Cs2MnF5 (P4/mmm): calculated and measured properties

Lattice constant a
- calculated, HSE06: 6.474 Å
- measured: 6.42 Å (298 K, X-ray diffraction)

Lattice constant c
- calculated, HSE06: 4.269 Å
- measured: 4.229 Å (298 K, X-ray diffraction)